Relaxed structures from a DFT study of Si on Zr's site next to Ti on Zr's site in ZrO2 (P21/c)

They can include metastable forms and reference structures, such as a clean host or a free molecule. Learned potentials proposed many of the starting structures, and made any amorphous part.

A periodic cell (O96SiTiZr46), relaxed in HSE06:
144
Lattice="-4.2653 -10.3944 -5.2491 4.2653 -10.3944 5.2491 -11.1837 5.1972 5.2491" pbc="T T T"
Zr -3.383 -10.177 -3.747
O -4.952 -9.074 -2.698
O -4.461 -6.546 -2.503
O -4.509 -11.722 -2.43
O -7.755 -9.484 -1.861
O -2.59 -9.468 -1.855
O -2.584 -4.262 -1.876
O -2.605 -14.694 -1.84
Zr -6.055 -10.61 -1.504
Zr -6.056 -5.44 -1.542
Zr -3.798 -13.21 -1.083
Zr -8.96 -8.022 -1.11
Zr -3.806 -8.025 -1.091
O -2.076 -17.333 -0.815
O -7.268 -12.08 -0.767
O -2.089 -12.084 -0.773
O -12.461 -6.867 -0.773
O -7.257 -6.9 -0.785
O -2.103 -6.875 -0.765
O -5.363 -14.34 -0.125
O -0.227 -14.275 -0.131
O -10.523 -9.131 -0.136
O -5.369 -9.13 -0.097
O -0.227 -9.11 -0.129
O -0.246 -3.957 -0.122
O -10.508 -3.933 -0.134
O -5.375 -3.938 -0.141
O -0.156 -19.456 -0.005
O -10.092 -6.467 0.111
O -4.922 -6.466 0.133
O -4.93 -11.664 0.153
O -3.023 -3.491 0.728
O -3.033 -13.883 0.797
O -8.186 -8.705 0.768
O -3.014 -8.714 0.779
O -13.262 -3.564 0.755
O -8.186 -3.5 0.776
Zr -1.293 -18.028 1.087
Zr -6.488 -12.775 1.107
Zr -1.324 -12.743 1.109
Zr -11.659 -7.567 1.092
Zr -6.494 -7.574 1.108
Zr -1.322 -7.585 1.097
Zr -11.652 -2.377 1.076
Zr -6.495 -2.375 1.102
Zr -1.305 -2.358 1.129
Ti 0.863 -10.093 1.386
Zr -4.226 -15.385 1.516
Zr 0.892 -15.379 1.513
Zr -9.406 -10.174 1.52
Zr -4.252 -10.166 1.537
Zr -9.4 -4.974 1.514
Zr -4.221 -4.963 1.511
Zr 0.903 -4.985 1.522
Zr -4.246 0.21 1.517
O -2.536 -16.507 1.827
O -7.707 -11.31 1.848
O -2.556 -11.292 1.846
O -7.696 -6.095 1.833
O -2.535 -6.109 1.844
O -2.554 -0.917 1.844
O -12.833 -6.111 1.861
O -7.714 -0.91 1.853
O -0.474 -9.128 2.432
O -5.817 -14.264 2.494
O -0.668 -14.276 2.495
O -5.811 -9.055 2.518
O -10.981 -9.045 2.493
O -10.952 -3.85 2.499
O -5.802 -3.864 2.479
O -0.656 -3.863 2.498
O -5.821 1.331 2.475
O -5.375 -16.924 2.731
O -10.501 -6.519 2.749
O -5.378 -1.328 2.748
O -0.243 -11.761 2.76
O -10.522 -11.664 2.755
O -5.37 -11.723 2.759
O -0.217 -6.577 2.754
O -5.365 -6.521 2.777
O -10.522 -1.31 2.754
O 1.864 -9.666 3.329
O -8.62 -14.683 3.391
O -3.483 -14.696 3.405
O -8.63 -9.458 3.376
O -3.442 -9.444 3.385
O -8.623 -4.278 3.391
O -3.457 -4.269 3.375
O -8.652 0.927 3.415
Zr -6.946 -15.817 3.716
Zr -12.076 -10.601 3.728
Zr -6.954 -10.628 3.731
Zr -1.768 -10.638 3.715
Zr -12.09 -5.406 3.713
Zr -6.936 -5.407 3.719
Zr -1.765 -5.43 3.723
Zr -12.095 -0.225 3.725
Zr -6.971 -0.209 3.725
Zr -4.691 -13.216 4.144
Zr 0.422 -13.239 4.126
Zr 0.551 -8.076 4.124
Zr -9.845 -8.01 4.119
Zr -9.853 -2.817 4.125
Zr -4.688 -2.817 4.126
Zr -9.892 -13.26 4.156
Zr -4.685 -8.019 4.157
Zr -9.921 2.444 4.215
O 2.217 -12.048 4.371
O -8.167 -12.073 4.471
O -2.987 -12.077 4.469
O -8.141 -6.886 4.45
O -3.01 -6.853 4.489
O -8.165 -1.71 4.48
O -6.276 -9.115 5.135
O -1.074 -9.136 5.067
O -6.26 -3.928 5.086
O -0.648 -11.673 5.375
O -10.967 -11.619 5.365
O -5.808 -11.648 5.37
O -0.627 -6.494 5.353
O -10.954 -6.346 5.402
O -10.946 -1.28 5.376
O -5.823 -1.272 5.378
O -5.838 -6.469 5.47
O -10.849 3.781 5.578
O -9.057 -8.757 5.967
O -3.903 -8.728 6.003
O 1.245 -8.735 5.989
O -9.127 -3.628 6.045
O -3.913 -3.532 5.999
O -9.062 1.647 6.006
Zr -7.413 -7.617 6.302
Zr -2.223 -7.565 6.34
Zr -7.363 -2.362 6.364
Zr -5.13 -10.154 6.793
Zr -5.149 -4.905 6.781
O -8.885 -6.224 6.99
O -8.589 -11.303 7.1
O -3.498 -6.16 7.129
O -8.609 -0.94 7.106
O -6.597 -3.728 7.669
O -6.673 -8.972 7.751
O -6.79 -6.354 8.17
Si -8.37 -5.817 8.509

A periodic cell (O96SiTiZr46, charge -1, net moment 1 μB), relaxed in HSE06:
144
Lattice="-4.2653 -10.3944 -5.2491 4.2653 -10.3944 5.2491 -11.1837 5.1972 5.2491" pbc="T T T"
Zr -3.377 -10.173 -3.737
O -4.957 -9.073 -2.696
O -4.465 -6.547 -2.497
O -4.516 -11.719 -2.425
O -7.758 -9.484 -1.856
O -2.581 -4.259 -1.878
O -2.609 -14.686 -1.835
O -2.596 -9.468 -1.848
Zr -6.057 -10.609 -1.5
Zr -6.053 -5.438 -1.542
Zr -3.804 -13.208 -1.079
Zr -8.961 -8.019 -1.104
Zr -3.801 -8.024 -1.083
O -2.071 -17.339 -0.823
O -7.269 -12.083 -0.768
O -2.126 -12.063 -0.769
O -12.459 -6.858 -0.772
O -7.256 -6.901 -0.788
O -2.115 -6.867 -0.756
O -5.369 -14.342 -0.121
O -0.237 -14.303 -0.126
O -10.527 -9.126 -0.127
O -5.374 -9.13 -0.095
O -0.273 -9.099 -0.14
O -0.246 -3.951 -0.119
O -10.502 -3.931 -0.131
O -5.372 -3.935 -0.145
O -0.147 -19.454 0.004
O -10.087 -6.463 0.104
O -4.928 -6.462 0.138
O -4.939 -11.662 0.16
O -3.025 -3.493 0.731
O -3.036 -13.884 0.797
O -8.188 -8.706 0.768
O -3.032 -8.7 0.795
O -13.254 -3.566 0.76
O -8.181 -3.495 0.778
Zr -1.293 -18.032 1.087
Zr -6.492 -12.776 1.109
Zr -1.32 -12.735 1.094
Zr -11.658 -7.56 1.094
Zr -6.496 -7.576 1.109
Zr -1.305 -7.604 1.111
Zr -11.645 -2.378 1.09
Zr -6.491 -2.37 1.096
Zr -1.307 -2.354 1.133
Ti 0.851 -10.155 1.445
Zr -4.224 -15.383 1.515
Zr 0.892 -15.383 1.513
Zr -9.417 -10.181 1.527
Zr -4.253 -10.166 1.542
Zr -9.399 -4.972 1.516
Zr -4.216 -4.964 1.516
Zr 0.899 -4.979 1.524
Zr -4.25 0.213 1.522
O -2.533 -16.502 1.824
O -7.71 -11.314 1.847
O -2.56 -11.285 1.846
O -7.691 -6.094 1.829
O -7.701 -0.893 1.84
O -2.557 -0.914 1.846
O -12.831 -6.108 1.868
O -2.533 -6.112 1.851
O -5.815 -14.262 2.495
O -0.666 -14.275 2.494
O -5.816 -9.052 2.519
O -0.542 -9.085 2.51
O -10.985 -9.034 2.5
O -10.946 -3.855 2.502
O -5.799 -3.86 2.477
O -0.663 -3.857 2.502
O -5.821 1.339 2.49
O -5.371 -16.921 2.73
O -10.492 -6.515 2.726
O -5.373 -1.325 2.742
O -0.251 -11.761 2.752
O -10.52 -11.653 2.77
O -5.375 -11.723 2.763
O -0.199 -6.555 2.756
O -5.365 -6.522 2.784
O -10.523 -1.305 2.76
O -8.612 -14.674 3.393
O -3.484 -14.698 3.408
O 1.896 -9.674 3.366
O -8.627 -9.461 3.369
O -3.461 -9.457 3.403
O -8.617 -4.287 3.388
O -3.458 -4.271 3.38
O -8.651 0.934 3.419
Zr -6.942 -15.811 3.716
Zr -12.079 -10.604 3.73
Zr -6.963 -10.625 3.732
Zr -1.759 -10.618 3.708
Zr -12.077 -5.405 3.727
Zr -6.939 -5.413 3.724
Zr -1.763 -5.433 3.721
Zr -12.094 -0.233 3.735
Zr -6.965 -0.204 3.728
Zr -4.686 -13.209 4.147
Zr 0.425 -13.237 4.121
Zr 0.548 -8.087 4.123
Zr -9.865 -8.003 4.126
Zr -4.696 -2.814 4.131
Zr -9.892 -13.254 4.158
Zr -4.688 -8.021 4.165
Zr -9.845 -2.835 4.165
Zr -9.921 2.451 4.219
O 2.227 -12.06 4.393
O -8.155 -1.691 4.45
O -8.164 -12.072 4.479
O -2.981 -12.08 4.464
O -8.14 -6.892 4.452
O -3.008 -6.858 4.491
O -6.27 -9.126 5.137
O -1.083 -9.138 5.105
O -6.257 -3.936 5.083
O -10.959 -6.451 5.332
O -5.804 -11.653 5.378
O -0.641 -11.669 5.368
O -10.963 -11.63 5.374
O -0.626 -6.494 5.352
O -10.956 -1.268 5.381
O -5.818 -1.27 5.37
O -5.841 -6.474 5.48
O -10.847 3.785 5.59
O -9.048 -8.79 5.949
O -3.91 -8.717 6.016
O 1.242 -8.73 5.998
O -9.114 -3.515 6.027
O -3.914 -3.533 5.999
O -9.066 1.664 6.011
Zr -7.417 -7.625 6.309
Zr -2.223 -7.565 6.344
Zr -7.409 -2.375 6.352
Zr -5.131 -10.158 6.801
Zr -5.155 -4.902 6.788
O -8.871 -6.31 7.035
O -8.593 -11.315 7.111
O -3.494 -6.152 7.131
O -8.592 -0.894 7.095
O -6.583 -3.714 7.667
O -6.673 -8.97 7.756
O -6.762 -6.339 8.193
Si -8.357 -5.829 8.526

A periodic cell (O96SiTiZr46), relaxed in DD-r2SCAN (20.6% exact exchange):
144
Lattice="-4.2734 -10.3983 -5.2344 4.2734 -10.3983 5.2344 -11.1317 5.1992 5.2344" pbc="T T T"
Zr -3.393 -10.186 -3.734
O -4.957 -9.073 -2.683
O -4.452 -6.547 -2.497
O -4.499 -11.725 -2.427
O -2.597 -4.28 -1.851
O -2.622 -14.721 -1.813
O -7.757 -9.508 -1.833
O -2.608 -9.494 -1.826
Zr -6.044 -10.611 -1.494
Zr -6.043 -5.435 -1.532
Zr -3.794 -13.209 -1.077
Zr -8.942 -8.02 -1.104
Zr -3.802 -8.022 -1.085
O -2.059 -17.358 -0.825
O -7.239 -12.106 -0.777
O -2.069 -12.111 -0.787
O -12.414 -6.889 -0.784
O -7.224 -6.924 -0.799
O -2.086 -6.897 -0.778
O -5.357 -14.347 -0.116
O -0.235 -14.287 -0.121
O -10.502 -9.138 -0.127
O -5.363 -9.136 -0.087
O -0.236 -9.121 -0.115
O -0.252 -3.959 -0.115
O -10.488 -3.936 -0.124
O -5.365 -3.937 -0.132
O -0.168 -19.474 -0.004
O -4.911 -11.668 0.15
O -10.056 -6.468 0.107
O -4.902 -6.465 0.131
O -3.023 -3.473 0.74
O -3.038 -13.866 0.817
O -8.178 -8.687 0.788
O -3.021 -8.694 0.798
O -13.243 -3.54 0.779
O -8.175 -3.481 0.792
Zr -1.288 -18.039 1.088
Zr -6.468 -12.788 1.106
Zr -1.315 -12.752 1.107
Zr -11.622 -7.576 1.091
Zr -6.471 -7.582 1.108
Zr -1.315 -7.592 1.098
Zr -11.615 -2.383 1.077
Zr -6.471 -2.381 1.1
Zr -1.298 -2.36 1.126
Ti 0.856 -10.109 1.393
Zr -4.209 -15.395 1.514
Zr 0.892 -15.39 1.513
Zr -9.378 -10.185 1.519
Zr -4.237 -10.176 1.536
Zr -9.37 -4.981 1.511
Zr -4.206 -4.968 1.51
Zr 0.902 -4.992 1.52
Zr -4.231 0.206 1.518
O -2.506 -16.49 1.807
O -7.665 -11.295 1.828
O -2.524 -11.274 1.824
O -12.778 -6.093 1.84
O -7.653 -6.077 1.811
O -2.506 -6.089 1.823
O -7.671 -0.892 1.833
O -2.528 -0.9 1.828
O -0.476 -9.133 2.438
O -5.8 -14.269 2.495
O -0.664 -14.272 2.499
O -5.793 -9.057 2.52
O -10.95 -9.049 2.495
O -10.921 -3.852 2.502
O -5.785 -3.864 2.482
O -0.652 -3.86 2.499
O -5.804 1.333 2.478
O -5.342 -16.932 2.719
O -0.209 -11.752 2.739
O -10.478 -11.673 2.745
O -5.338 -11.73 2.747
O -0.201 -6.582 2.744
O -10.456 -6.524 2.736
O -10.475 -1.315 2.744
O -5.346 -1.332 2.737
O -5.332 -6.524 2.766
O 1.865 -9.678 3.339
O -8.601 -14.708 3.404
O -3.476 -14.723 3.417
O -8.61 -9.481 3.388
O -3.434 -9.468 3.395
O -8.601 -4.3 3.398
O -3.448 -4.288 3.383
O -8.629 0.907 3.423
Zr -6.911 -15.818 3.708
Zr -12.028 -10.602 3.721
Zr -6.921 -10.628 3.723
Zr -1.744 -10.633 3.703
Zr -12.042 -5.403 3.704
Zr -6.902 -5.404 3.711
Zr -1.745 -5.426 3.715
Zr -12.043 -0.219 3.718
Zr -6.937 -0.207 3.719
Zr -9.856 -13.261 4.148
Zr -4.663 -13.215 4.135
Zr 0.44 -13.232 4.116
Zr 0.565 -8.074 4.114
Zr -9.806 -8.008 4.112
Zr -4.659 -8.017 4.149
Zr -9.813 -2.817 4.119
Zr -4.663 -2.816 4.123
Zr -9.876 2.449 4.201
O 2.243 -12.06 4.343
O -8.113 -12.099 4.444
O -2.945 -12.102 4.438
O -8.087 -6.908 4.423
O -2.971 -6.874 4.462
O -8.114 -1.73 4.455
O -6.248 -9.123 5.129
O -1.061 -9.139 5.063
O -6.235 -3.935 5.085
O -0.596 -6.494 5.334
O -5.763 -11.652 5.352
O -0.618 -11.673 5.353
O -10.908 -11.626 5.35
O -10.89 -6.35 5.383
O -10.889 -1.281 5.359
O -5.782 -1.274 5.361
O -5.795 -6.474 5.451
O -10.793 3.786 5.555
O -9.028 -8.736 5.972
O -3.884 -8.715 6.004
O 1.248 -8.717 5.994
O -9.095 -3.619 6.047
O -3.898 -3.52 6.005
O -9.026 1.663 6.008
Zr -7.368 -7.624 6.287
Zr -2.191 -7.574 6.323
Zr -7.324 -2.372 6.35
Zr -5.092 -10.165 6.775
Zr -5.123 -4.919 6.776
O -8.81 -6.2 6.965
O -8.521 -11.282 7.064
O -3.452 -6.148 7.099
O -8.548 -0.923 7.075
O -6.634 -8.975 7.737
O -6.568 -3.733 7.663
O -6.723 -6.346 8.142
Si -8.301 -5.807 8.485

A periodic cell (O96SiTiZr46, charge -1, net moment 1 μB), relaxed in DD-r2SCAN (20.6% exact exchange):
144
Lattice="-4.2734 -10.3983 -5.2344 4.2734 -10.3983 5.2344 -11.1317 5.1992 5.2344" pbc="T T T"
Zr -3.387 -10.184 -3.727
O -4.962 -9.074 -2.683
O -4.455 -6.551 -2.494
O -4.507 -11.724 -2.425
O -2.593 -4.276 -1.857
O -2.626 -14.715 -1.81
O -7.759 -9.51 -1.831
O -2.613 -9.495 -1.822
Zr -6.046 -10.611 -1.494
Zr -6.04 -5.435 -1.535
Zr -3.801 -13.209 -1.076
Zr -8.943 -8.019 -1.1
Zr -3.797 -8.023 -1.08
O -2.054 -17.364 -0.836
O -7.239 -12.111 -0.781
O -2.107 -12.092 -0.785
O -12.412 -6.882 -0.786
O -7.222 -6.927 -0.804
O -2.099 -6.888 -0.771
O -5.363 -14.351 -0.114
O -0.245 -14.314 -0.12
O -10.505 -9.133 -0.121
O -5.367 -9.137 -0.089
O -0.281 -9.108 -0.132
O -0.252 -3.953 -0.115
O -10.482 -3.936 -0.125
O -5.363 -3.937 -0.137
O -0.158 -19.473 0.002
O -10.051 -6.466 0.097
O -4.908 -6.463 0.133
O -4.92 -11.667 0.153
O -3.025 -3.477 0.742
O -3.042 -13.869 0.814
O -8.179 -8.689 0.785
O -3.037 -8.683 0.813
O -13.234 -3.544 0.78
O -8.171 -3.477 0.793
Zr -1.287 -18.045 1.086
Zr -6.472 -12.79 1.106
Zr -1.311 -12.747 1.092
Zr -11.62 -7.57 1.091
Zr -6.473 -7.586 1.107
Zr -1.298 -7.612 1.108
Zr -11.607 -2.385 1.087
Zr -6.468 -2.377 1.094
Zr -1.3 -2.358 1.127
Ti 0.849 -10.166 1.447
Zr -4.208 -15.396 1.51
Zr 0.893 -15.396 1.51
Zr -9.387 -10.191 1.523
Zr -4.238 -10.177 1.538
Zr -9.369 -4.98 1.511
Zr -4.201 -4.972 1.513
Zr 0.9 -4.986 1.52
Zr -4.235 0.207 1.519
O -2.503 -16.489 1.802
O -7.668 -11.3 1.824
O -2.53 -11.269 1.822
O -12.776 -6.092 1.845
O -7.648 -6.077 1.805
O -2.504 -6.094 1.828
O -7.658 -0.876 1.818
O -2.532 -0.898 1.828
O -5.797 -14.269 2.494
O -0.662 -14.277 2.494
O -5.798 -9.056 2.518
O -0.539 -9.09 2.508
O -10.953 -9.038 2.5
O -10.915 -3.857 2.501
O -5.783 -3.862 2.478
O -0.659 -3.856 2.5
O -5.803 1.34 2.489
O -5.339 -16.931 2.716
O -0.228 -11.763 2.736
O -5.343 -11.732 2.749
O -0.182 -6.562 2.743
O -10.447 -6.521 2.713
O -10.476 -1.31 2.747
O -5.342 -1.331 2.731
O -10.475 -11.663 2.757
O -5.332 -6.527 2.77
O -8.592 -14.701 3.403
O -3.477 -14.727 3.417
O 1.899 -9.686 3.373
O -8.605 -9.486 3.377
O -3.454 -9.484 3.41
O -8.596 -4.311 3.395
O -3.45 -4.291 3.386
O -8.628 0.914 3.425
Zr -6.907 -15.813 3.705
Zr -12.031 -10.605 3.721
Zr -6.929 -10.627 3.722
Zr -1.738 -10.617 3.697
Zr -12.029 -5.405 3.717
Zr -6.904 -5.411 3.713
Zr -1.743 -5.431 3.711
Zr -12.042 -0.228 3.724
Zr -6.93 -0.202 3.719
Zr -9.854 -13.256 4.147
Zr -4.658 -13.211 4.135
Zr 0.441 -13.234 4.111
Zr 0.562 -8.086 4.11
Zr -9.824 -8.002 4.115
Zr -4.671 -2.815 4.125
Zr -4.662 -8.02 4.153
Zr -9.805 -2.835 4.154
Zr -9.876 2.454 4.202
O -8.11 -12.098 4.45
O -2.94 -12.107 4.432
O 2.251 -12.074 4.364
O -8.086 -6.915 4.422
O -8.101 -1.714 4.42
O -2.969 -6.881 4.461
O -6.24 -9.136 5.128
O -1.069 -9.144 5.096
O -6.231 -3.943 5.08
O -0.612 -11.672 5.347
O -10.901 -6.455 5.315
O -0.596 -6.497 5.331
O -5.759 -11.659 5.357
O -10.905 -11.638 5.355
O -10.898 -1.267 5.36
O -5.776 -1.272 5.351
O -5.797 -6.48 5.458
O -10.791 3.788 5.564
O -9.016 -8.773 5.949
O -3.89 -8.704 6.014
O 1.245 -8.715 6
O -9.081 -3.502 6.028
O -3.898 -3.521 6.003
O -9.03 1.68 6.01
Zr -7.371 -7.634 6.291
Zr -2.19 -7.575 6.324
Zr -7.366 -2.384 6.336
Zr -5.092 -10.171 6.78
Zr -5.128 -4.916 6.78
O -8.8 -6.29 7.008
O -8.526 -11.298 7.074
O -3.448 -6.142 7.097
O -8.528 -0.876 7.058
O -6.633 -8.974 7.739
O -6.553 -3.719 7.658
O -6.698 -6.334 8.163
Si -8.29 -5.822 8.5

A periodic cell (O96SiTiZr46), relaxed in r2SCAN:
144
Lattice="-4.2817 -10.4501 -5.2588 4.2817 -10.4501 5.2588 -11.1779 5.2251 5.2588" pbc="T T T"
Zr -3.403 -10.233 -3.753
O -4.975 -9.118 -2.697
O -4.461 -6.581 -2.507
O -4.509 -11.784 -2.438
O -2.605 -4.306 -1.854
O -2.629 -14.798 -1.816
O -7.782 -9.56 -1.837
O -2.616 -9.545 -1.83
Zr -6.062 -10.669 -1.499
Zr -6.061 -5.467 -1.537
Zr -3.808 -13.28 -1.084
Zr -8.973 -8.064 -1.111
Zr -3.816 -8.067 -1.092
O -2.064 -17.446 -0.833
O -7.263 -12.171 -0.786
O -2.077 -12.176 -0.797
O -7.248 -6.962 -0.807
O -12.457 -6.927 -0.794
O -2.092 -6.936 -0.787
O -5.379 -14.42 -0.117
O -0.24 -14.36 -0.122
O -10.542 -9.184 -0.129
O -5.385 -9.182 -0.089
O -0.242 -9.166 -0.12
O -10.529 -3.956 -0.126
O -5.388 -3.958 -0.134
O -0.256 -3.979 -0.116
O -0.173 -19.573 -0.008
O -10.088 -6.499 0.108
O -4.916 -6.496 0.133
O -4.925 -11.725 0.152
O -3.035 -3.488 0.749
O -3.051 -13.932 0.825
O -8.208 -8.726 0.797
O -3.033 -8.734 0.808
O -13.293 -3.553 0.788
O -8.206 -3.495 0.801
Zr -1.291 -18.125 1.096
Zr -6.49 -12.847 1.114
Zr -1.32 -12.812 1.114
Zr -11.661 -7.609 1.098
Zr -6.494 -7.615 1.116
Zr -1.318 -7.626 1.106
Zr -11.656 -2.389 1.084
Zr -6.493 -2.388 1.107
Zr -1.302 -2.367 1.133
Ti 0.855 -10.155 1.396
Zr -4.227 -15.468 1.519
Zr 0.891 -15.462 1.518
Zr -9.414 -10.231 1.523
Zr -4.256 -10.222 1.541
Zr -9.407 -5.001 1.516
Zr -4.224 -4.988 1.514
Zr 0.902 -5.011 1.525
Zr -4.25 0.211 1.522
O -2.516 -16.569 1.811
O -7.694 -11.348 1.832
O -2.536 -11.327 1.827
O -12.824 -6.119 1.842
O -7.682 -6.103 1.815
O -2.516 -6.116 1.826
O -7.699 -0.892 1.836
O -2.539 -0.9 1.832
O -0.487 -9.177 2.449
O -5.827 -14.34 2.506
O -0.673 -14.343 2.509
O -10.995 -9.094 2.505
O -5.821 -9.101 2.53
O -10.967 -3.871 2.511
O -5.812 -3.882 2.492
O -0.661 -3.878 2.51
O -5.831 1.34 2.488
O -5.361 -17.017 2.734
O -10.493 -6.559 2.749
O -5.358 -11.79 2.761
O -0.211 -11.813 2.752
O -10.514 -11.733 2.759
O -5.352 -6.558 2.781
O -0.201 -6.616 2.759
O -10.513 -1.322 2.757
O -5.365 -1.339 2.751
O -8.637 -14.785 3.425
O -3.493 -14.8 3.438
O 1.867 -9.725 3.364
O -8.645 -9.533 3.409
O -3.452 -9.52 3.417
O -8.637 -4.325 3.42
O -3.466 -4.313 3.404
O -8.665 0.909 3.445
Zr -6.938 -15.901 3.727
Zr -12.073 -10.659 3.741
Zr -6.948 -10.687 3.742
Zr -1.754 -10.69 3.723
Zr -1.754 -5.459 3.734
Zr -12.088 -5.435 3.722
Zr -6.929 -5.436 3.732
Zr -12.089 -0.226 3.737
Zr -6.965 -0.211 3.737
Zr 0.434 -13.303 4.134
Zr -9.848 -8.053 4.128
Zr 0.562 -8.12 4.132
Zr -9.855 -2.835 4.136
Zr -4.687 -2.835 4.139
Zr -9.898 -13.331 4.166
Zr -4.687 -13.286 4.152
Zr -4.683 -8.062 4.166
Zr -9.919 2.459 4.218
O 2.245 -12.124 4.362
O -8.122 -6.946 4.439
O -8.147 -12.163 4.46
O -2.961 -12.166 4.454
O -2.987 -6.912 4.477
O -8.148 -1.741 4.47
O -1.073 -9.185 5.086
O -6.266 -3.954 5.108
O -6.28 -9.169 5.152
O -10.949 -11.684 5.376
O -5.787 -11.709 5.378
O -0.624 -11.731 5.379
O -0.602 -6.526 5.36
O -10.936 -6.384 5.405
O -10.931 -1.286 5.386
O -5.806 -1.279 5.386
O -5.82 -6.505 5.478
O -10.836 3.807 5.58
O -9.069 -8.775 6.006
O -3.906 -8.754 6.037
O 1.245 -8.757 6.028
O -3.92 -3.533 6.038
O -9.066 1.676 6.042
O -9.133 -3.628 6.079
Zr -7.4 -7.657 6.319
Zr -2.205 -7.606 6.354
Zr -7.356 -2.378 6.38
Zr -5.121 -10.211 6.804
Zr -5.15 -4.939 6.806
O -8.846 -6.225 6.995
O -8.559 -11.334 7.092
O -3.471 -6.174 7.126
O -8.586 -0.924 7.102
O -6.608 -3.753 7.699
O -6.67 -9.018 7.772
O -6.754 -6.38 8.185
Si -8.342 -5.837 8.527

A periodic cell (O96SiTiZr46, charge -1, net moment 1 μB), relaxed in r2SCAN:
144
Lattice="-4.2817 -10.4501 -5.2588 4.2817 -10.4501 5.2588 -11.1779 5.2251 5.2588" pbc="T T T"
Zr -3.397 -10.231 -3.746
O -4.979 -9.119 -2.697
O -4.464 -6.584 -2.505
O -4.515 -11.783 -2.436
O -2.601 -4.301 -1.86
O -2.633 -14.791 -1.814
O -7.785 -9.561 -1.835
O -2.62 -9.546 -1.826
Zr -6.064 -10.669 -1.498
Zr -6.058 -5.466 -1.539
Zr -3.813 -13.279 -1.083
Zr -8.975 -8.064 -1.108
Zr -3.811 -8.067 -1.086
O -2.058 -17.452 -0.843
O -7.263 -12.175 -0.79
O -2.111 -12.154 -0.793
O -7.246 -6.965 -0.813
O -12.455 -6.92 -0.795
O -2.105 -6.927 -0.78
O -5.384 -14.422 -0.116
O -0.249 -14.385 -0.121
O -10.545 -9.18 -0.124
O -5.39 -9.183 -0.091
O -0.289 -9.154 -0.133
O -10.523 -3.956 -0.127
O -5.386 -3.957 -0.139
O -0.256 -3.973 -0.116
O -0.164 -19.572 -0.002
O -10.083 -6.497 0.099
O -4.922 -6.494 0.135
O -4.934 -11.724 0.155
O -3.037 -3.491 0.75
O -3.052 -13.934 0.822
O -8.209 -8.729 0.794
O -3.05 -8.722 0.822
O -13.284 -3.558 0.789
O -8.202 -3.491 0.802
Zr -1.29 -18.129 1.094
Zr -6.494 -12.849 1.113
Zr -1.313 -12.801 1.099
Zr -11.66 -7.603 1.097
Zr -6.495 -7.619 1.115
Zr -1.301 -7.647 1.116
Zr -11.648 -2.392 1.095
Zr -6.49 -2.385 1.102
Zr -1.304 -2.364 1.134
Ti 0.846 -10.21 1.446
Zr -4.225 -15.467 1.514
Zr 0.891 -15.466 1.516
Zr -9.424 -10.238 1.527
Zr -4.258 -10.223 1.543
Zr -9.406 -5.001 1.516
Zr -4.218 -4.992 1.518
Zr 0.898 -5.007 1.524
Zr -4.254 0.212 1.524
O -2.513 -16.568 1.805
O -7.698 -11.354 1.828
O -2.542 -11.322 1.828
O -12.823 -6.118 1.847
O -7.677 -6.104 1.808
O -2.514 -6.12 1.831
O -7.688 -0.878 1.823
O -2.542 -0.899 1.832
O -5.824 -14.339 2.505
O -0.67 -14.346 2.505
O -10.998 -9.084 2.509
O -5.826 -9.1 2.529
O -0.544 -9.14 2.514
O -10.96 -3.877 2.512
O -5.809 -3.881 2.489
O -0.667 -3.874 2.511
O -5.83 1.347 2.498
O -5.357 -17.016 2.73
O -0.223 -11.818 2.749
O -10.484 -6.556 2.725
O -5.361 -1.338 2.745
O -5.363 -11.791 2.763
O -10.513 -11.725 2.77
O -5.351 -6.561 2.784
O -0.183 -6.598 2.758
O -10.513 -1.32 2.762
O -8.629 -14.778 3.424
O -3.494 -14.803 3.438
O 1.896 -9.733 3.389
O -8.642 -9.539 3.399
O -3.471 -9.534 3.432
O -8.63 -4.336 3.415
O -3.467 -4.317 3.407
O -8.664 0.914 3.448
Zr -6.934 -15.897 3.724
Zr -12.076 -10.662 3.74
Zr -6.956 -10.685 3.742
Zr -1.747 -10.676 3.716
Zr -1.751 -5.463 3.731
Zr -12.074 -5.436 3.735
Zr -6.931 -5.444 3.733
Zr -12.088 -0.235 3.743
Zr -6.96 -0.209 3.739
Zr 0.435 -13.304 4.128
Zr 0.561 -8.133 4.126
Zr -9.866 -8.047 4.131
Zr -4.695 -2.834 4.142
Zr -9.897 -13.326 4.165
Zr -4.682 -13.281 4.153
Zr -4.686 -8.065 4.171
Zr -9.847 -2.856 4.172
Zr -9.919 2.464 4.219
O -2.957 -12.171 4.45
O 2.252 -12.135 4.38
O -8.119 -6.954 4.436
O -8.137 -1.728 4.439
O -8.144 -12.163 4.466
O -2.985 -6.919 4.476
O -1.081 -9.189 5.116
O -6.264 -3.963 5.104
O -6.273 -9.182 5.151
O -10.937 -6.484 5.34
O -10.945 -11.696 5.381
O -5.783 -11.716 5.384
O -0.619 -11.729 5.374
O -0.601 -6.527 5.358
O -10.941 -1.273 5.387
O -5.801 -1.279 5.378
O -5.821 -6.51 5.485
O -10.834 3.81 5.589
O -9.057 -8.811 5.984
O 1.244 -8.755 6.032
O -3.912 -8.745 6.048
O -3.92 -3.535 6.036
O -9.07 1.692 6.044
O -9.128 -3.521 6.065
Zr -7.404 -7.666 6.322
Zr -2.203 -7.607 6.355
Zr -7.4 -2.391 6.369
Zr -5.121 -10.216 6.81
Zr -5.155 -4.938 6.809
O -8.84 -6.307 7.031
O -8.564 -11.349 7.101
O -3.467 -6.168 7.125
O -8.568 -0.879 7.087
O -6.594 -3.741 7.695
O -6.669 -9.017 7.774
O -6.732 -6.369 8.202
Si -8.334 -5.851 8.538
